First-principles data

compound & system & functional & result \\
\hline
baddeleyite (zirconia) & $\mathrm{W_{Zr}}$, q = 0, S = 1, approximate C1 symmetry & PBEsol on HSE06 geometries & net spin on all the O atoms 0.48 electrons; net spin on all the W atoms 1.34 electrons; net spin on all the Zr atoms 0.17 electrons \\
rutile (titanium dioxide) & $\mathrm{Pt_{Ti}}$, charge state +1, total spin 1/2, approximate point group C1 & r2SCAN on HSE06 geometries & net spin on all the O atoms 0.74 electrons; net spin on all the Pt atoms 0.31 electrons; net spin on all the Ti atoms -0.05 electrons \\